Calculated properties

With r2SCAN meta-GGA, we obtain for LaBiS in P4/nmm (-2.4% biaxial strain in the (001) plane) an out-of-plane strain ε_⊥ for the (001) orientation of 0.934 %.